Ac5Sn2O12 (C2/m) by r²SCAN → magnetisation 0.036 T, spin polarisation at Fermi level -96 %
MnCu4In (F-43m) by r²SCAN → magnetisation 0.59 T, spin polarisation at Fermi level 30 %